Simulation summary

stishovite (SiO2), -1% axial strain in the [110] direction by GGA-PBEsol => average Poisson strain 0.110 %
InGaB2N4 (I-4) by GGA-PBEsol => lowest zone-centre optic mode frequency (negative when imaginary) 207.2 1/cm, Tr(κL)/3 at 300 K 36.33 W/m-K, lattice thermal conductivity κ⊥ (normal to c) at 300 K 38.87 W/m-K, direction-averaged lattice contribution to the thermal conductivity at 300 K with every element isotopically pure 37.17 W/m-K, average high-frequency dielectric constant 6.228, direction-averaged n(0) 2.496
InAl2P2As (I-4m2) by GGA-PBEsol => direction-averaged n(0) 3.094
Mo2PtCu (P4mm) by GGA-PBEsol => theoretical VBM–CBM gap 0.00 eV